CoPt₃Cu₂ [Pmm2, orthorhombic] was studied in DFT (PBEsol), where its a equals 2.678 Å, its cell length b equals 3.703 Å, its c lattice constant equals 8.041 Å, its crystal density equals 16.06 g/cm3, its ⟨d_NN⟩ equals 2.533 Å and its shortest nearest-neighbor distance equals 2.493 Å.
Zr2WMoS8 [Pmm2] was studied in r2SCAN+D3(BJ), where its a equals 3.330 Å, its cell length b equals 12.23 Å and its c lattice constant equals 5.896 Å.
Na substituting for Ca in LiCa3SbO6 [R-3c] (1 in 12) was studied in DFT (r2SCAN), where its a equals 9.392 Å, its c lattice constant equals 10.83 Å, its average distance from the dopant site to its 6 nearest neighbors equals 2.502 Å and its ΔV/V (per-atom volumes) equals 0.190 %.
LaPdGe₂ [Cmcm, orthorhombic] was studied in DFT (r2SCAN), where its a equals 4.409 Å, its cell length b equals 17.44 Å, its c lattice constant equals 4.402 Å, its crystal density equals 7.665 g/cm3, its ⟨d_NN⟩ equals 2.698 Å and its shortest nearest-neighbor distance equals 2.474 Å.
Mg_Cd (site 5 of 5) in Cd₅Zn₂Se₃Te₄ [P1, triclinic] (on 1 of 10 sublattice sites) was studied in DFT (r2SCAN), where its a equals 4.400 Å, its cell length b equals 9.846 Å, its c lattice constant equals 10.82 Å, its average distance from the dopant site to its 4 nearest neighbors equals 2.683 Å and its ΔV/V (per-atom volumes) equals -0.457 %.
Ta8CuAuAl2 [P422] was studied in DFT (r2SCAN), where its a equals 6.364 Å, its c lattice constant equals 5.058 Å, its crystal density equals 14.28 g/cm3, its ⟨d_NN⟩ equals 2.616 Å and its avg. distance from Al to its 10 NNs equals 2.683 Å.
Sb_Ge in Li₂MgGeS₄ [I4̄, tetragonal] (on 1 of 5 sublattice sites) was studied in DFT (r2SCAN), where its a equals 5.640 Å, its c lattice constant equals 10.72 Å, its average distance from the dopant site to its 4 nearest neighbors equals 2.493 Å and its ΔV/V (per-atom volumes) equals 1.898 %.
Sn_Cu in chalcopyrite-type CuPN₂ (on 1 of 8 sublattice sites) was studied in DFT (r2SCAN), where its a equals 4.585 Å, its c lattice constant equals 7.631 Å, its average distance from the dopant site to its 4 nearest neighbors equals 2.337 Å and its ΔV/V (per-atom volumes) equals 5.108 %.
Hf_Zr (8-fold site) in ZrNiCuAl [P6̄m2, hexagonal] (on 1 of 8 sublattice sites) was studied in DFT (r2SCAN), where its a equals 4.140 Å, its c lattice constant equals 7.993 Å, its average distance from the dopant site to its 8 nearest neighbors equals 2.692 Å and its ΔV/V (per-atom volumes) equals -0.242 %.
Within hybrid DFT (HSE06), HgInPS [Cm, monoclinic] is found to have an a of 4.174 Å, a c lattice constant of 20.53 Å, a crystal density of 6.087 g/cm3, a ⟨d_NN⟩ of 2.496 Å and an avg. distance from Hg to its 4 NNs of 2.594 Å.
Within DFT (r2SCAN), Sc₃HfZn₄ [P4/mmm, tetragonal] is found to have an a of 3.306 Å and a c lattice constant of 13.35 Å.
Cl_F in thallium hexafluorogermanate (Tl₂GeF₆) [Fm3̄m, cubic] (on 1 of 24 sublattice sites) was studied in DFT (r2SCAN), where its a equals 8.568 Å, its mean dopant–nearest-neighbour distance equals 2.278 Å and its ΔV/V (per-atom volumes) equals 2.476 %.
Within DFT (r2SCAN), Sr₃Ca₄Zn [P4/mmm, tetragonal] is found to have an a of 3.937 Å and a c lattice constant of 21.98 Å.
Cd_Ga (4-fold site) in Sr₂ZnGa₃Al₄ [P4̄m2, tetragonal] (on 1 of 12 sublattice sites) was studied in DFT (r2SCAN), where its a equals 4.368 Å, its c lattice constant equals 11.08 Å, its average distance from the dopant site to its 4 nearest neighbors equals 2.674 Å and its ΔV/V (per-atom volumes) equals 0.802 %.
A (001)-oriented film of strontium sulfide (SrS) (thickness ≈ 15 Å) was studied in DFT (PBEsol), where its a equals 4.225 Å, its ⟨d_NN⟩ equals 2.962 Å and its thickness d from the bottommost to the topmost atom equals 11.96 Å.
Within DFT (r2SCAN), MgScGa [Pnma, orthorhombic] is found to have an a of 6.826 Å, a cell length b of 4.260 Å, a c lattice constant of 8.257 Å, a crystal density of 3.845 g/cm3, a ⟨d_NN⟩ of 2.755 Å and a shortest nearest-neighbor distance of 2.702 Å.
AlGaP₂S₆Se₂ [P1, triclinic] was studied in DFT (r2SCAN), where its a equals 5.616 Å, its cell length b equals 5.721 Å, its c lattice constant equals 5.919 Å, its crystal density equals 2.966 g/cm3, its ⟨d_NN⟩ equals 2.116 Å and its avg. distance from Al to its 4 NNs equals 2.306 Å.
LaBi3Fe4O12 [Pm] was studied in DFT (r2SCAN), where its a equals 5.466 Å, its cell length b equals 7.854 Å and its c lattice constant equals 5.665 Å.
Within DFT (PBEsol), a (110)-oriented film of Ti₄AlSb (~10 Å thick, indexed on the ordered crystal's axes) is found to have an a of 5.069 Å, a cell length b of 6.167 Å, a ⟨d_NN⟩ of 2.713 Å and a thickness d from the bottommost to the topmost atom of 8.702 Å.
Within DFT (r2SCAN), Mo_Al in Nb₂AlC MAX phase (on 1 of 8 sublattice sites) is found to have an a of 3.104 Å, a c lattice constant of 14.00 Å, an average distance from the dopant site to its 12 nearest neighbors of 2.997 Å and a ΔV/V (per-atom volumes) of 0.301 %.
Within DFT (r2SCAN), Cl substituting for O (5-fold site) in Cd2SnO4 [Pbam] (1 in 16) is found to have an a of 5.630 Å, a cell length b of 10.33 Å, a c lattice constant of 3.228 Å, an average distance from the dopant site to its 5 nearest neighbors of 2.598 Å and a ΔV/V (per-atom volumes) of 5.664 %.
Within DFT (r2SCAN), Sn4BiTe5 [R-3m] is found to have an a of 4.603 Å and a c lattice constant of 53.13 Å.
Pd substituting for Ni in FeNiAu2 [P4mm] (1 in 8) was studied in DFT (PBEsol), where its a equals 2.762 Å, its c lattice constant equals 7.445 Å, its average distance from the dopant site to its 12 nearest neighbors equals 2.695 Å and its ΔV/V (per-atom volumes) equals 1.066 %.
Within DFT (r2SCAN), C substituting for B in CaYB2O6 [R-3] (1 in 8) is found to have an a of 5.016 Å, a c lattice constant of 16.91 Å, an average distance from the dopant site to its 3 nearest neighbors of 1.290 Å and a ΔV/V (per-atom volumes) of -0.291 %.